Simulation summary

crystal; case; functional; remark; local moment on the Ni atom (charge +3, in its PAW sphere) [μB]; local moment on the Ni atom (charge +1, in its PAW sphere) [μB]
stibnite Sb2S3; Ni(i); r2SCAN+rVV10; "a lower state may be missing; this charge state isn't settled"; 0.89; 0.68